Calculated properties

Cu in No. 225, W impurity on the (111) surface, terrace adsorption of W on unreconstructed (557), A steps ({100} microfacets), 12.4 Å wide terraces, 1 adatom per 7.6 Å of step
functional: r2SCAN+rVV10 on rescaled PBEsol geometries
local magnetic moment on W: 2.7 μB